Computed values

1. AuBr (space group P42/ncm), sheet, 4 layers: revTPSS electron affinity 3.57 eV
2. 1T-CrTe2 (space group P-3m1), sheet, 4 layers: rVV10 cleaving energy 0.63 J/m2
3. Hf3SSe5 (space group P3m1), As substituting for Se (site 4 of 5), 20% As: DFT (LDA) (remark: doubtful) total magnetization of the cell 0.045 Bohr magnetons, max. atomic spin moment ms 0.021 Bohr magnetons
4. K2NaAlAs2(010) surface (space group Ibam), 15.1 Å thick: DFT (LDA) electron affinity 1.48 eV
5. Zn4Se2TeS(100) surface (space group I-42m), 11.4 Å thick: DFT-r2SCAN calculated lowest direct bandgap 1.149 eV
6. zinc thioaluminate (space group I-4), Ge_Al (site 1 of 2), Ge doping level: 10%: DFT (LDA) total magnetization of the cell 1 Bohr magnetons, max. atomic spin moment ms 0.213 Bohr magnetons
7. Al2Ga3P5(100) surface (space group I-4m2), 7.8 Å thick: DFT-PBE valence band maximum below the vacuum level 5.52 eV
8. Sc4O3Se2S(100) surface (space group C2), 8.8 Å thick: r²SCAN+D3(BJ) (remark: doubtful: the cells may differ in a second way, such as a distortion that only some of them made, so their differences needn't come from the stated change) surface formation energy 0.47 J/m2